Computed values

1. MnRh (110) [Pm3̄m, #221], 4.2 Å film: PBEsol density of electronic states g(E) within roughly 0.2 eV on either side of the Fermi level 1.292 states/eV per atom, spin polarisation near the Fermi level 53.09 %, maximum site-projected spin moment 3.619 Bohr magnetons